First-principles data

- Bi₁₀NbTiLa₆ (P3̄1m), ε_biax = +1% in the (0001) plane: N12 calculated band gap 0.0 eV
- C8H6Se2 (P21/c), at 2 GPa: HSE06+D3 volume 11 Å³ per atom
- Si₅Ge₄Sn (Imm2), uniaxially strained by +2.4% along [001]: PBEsol energy relative to the unstrained cell 3.849 meV/atom, uniaxial stress, positive in tension 2.407 GPa
- AuAg₂K₃As₂ (P2₁/m): PBEsol volume 27 Å³ per atom
- VCsN₂ (Fd3̄m): PBEsol shear modulus (Hill average) 44.97 GPa, Young's modulus (Hill average) 119.1 GPa, elastic constant C11 153.3 GPa, elastic constant C12 92.90 GPa, elastic constant C44 58.73 GPa
- Pd₂Pt₅Cd (I4/mmm): PBEsol volume 15 Å³ per atom
- Ir4Au5Ni (P4/mmm): r2SCAN volume 16 Å³ per atom
- IFCl₂ (P1̄): PET-MAD-S 1.6+D3(BJ) (machine-learned potential) bulk modulus 11 GPa
- Ba₃P₂O₂Se₆ (P3̄m1), with the lattice vectors of Ba₃P₂O₂S₆: evGW0@r2SCAN calculated smallest direct gap 2.274 eV
- Cr₂Ti₂HfN₅ (R3m), ε_biax = +2.4% in the (0001) plane: HSE12 calculated band gap 0.0 eV
- MgK₂Br₂Cl₂ (I4/mmm): HSE06 calculated band gap 5.6 eV
- 36H-SiC, ε_biax = +0.5% in the (0001) plane: HSE06 calculated smallest direct gap 3.935 eV; vs lab value: unstrained SiC (cubic, F-43m): smallest direct gap = 6.0 eV (300 K)
- MnPb4 (Fmmm), +2% biaxial strain in the (001) plane: r2SCAN (remark: not the ground state) longest distance from Pb to its first shell of neighbours 3.431 Å, strain normal to the (001) plane -0.542 %
- C₆H₂B₂Cl₂Se₄ (P1̄), ε_biax = -3% in the (001) plane: DD-r2SCANH calculated band gap 4.9 eV
- C₂₂H₁₂S₂ (P2₁): GW (G0W0@PBEsol) calculated band gap 2.9 eV
- RuMoNb₆ (I4/mmm), [110]–[001] shear strain: +2.4%: M11-L density of states within about 0.2 eV of the Fermi level 0.671 states/eV per atom
- Ni₄PtCo (C2/m): EAM (force field) volume 11 Å³ per atom
- In₄AgTi₅ (P4/mmm): r2SCAN density 7.218 g/cm³, mean distance to the nearest neighbour 2.939 Å, lattice constant a 2.967 Å, lattice constant c 21.08 Å, mean distance from the Ti site to its 12 nearest neighbours 2.972 Å
- HfBa₂Se₄ (P2₁/m): HSE06 lattice constant a 7.468 Å, lattice constant b 7.301 Å, lattice constant c 9.165 Å, density 5.391 g/cm³, mean distance to the nearest neighbour 2.712 Å, β of the conventional cell 108.6 °
- XeN₂O₄F₂ (P1̄): rVV10 formation energy -0.4 eV per atom
- Nb₂Na₂Se₃S (P3m1): MACE-MPA-0 (machine-learned potential) lowest optical phonon at the zone centre (negative if imaginary) 40.35 cm⁻¹
- HgZn₂S₂Te (I4̄m2), pressure: 6 GPa: AM05 hole mass (harmonic mean over directions) 0.200 m_e
- NiCoIrSi₆ (Imm2): MACE-MPA-0 (machine-learned potential) (remark: without LO-TO splitting) highest zone-center phonon 382 cm⁻¹
- Pt₂SrSbGe (P4/nmm): r2SCAN volume 22 Å³ per atom